According to r2SCAN+rVV10, monoclinic C9H11MnN9O2 [C2/c] has an electron band mass of 16.00 m0.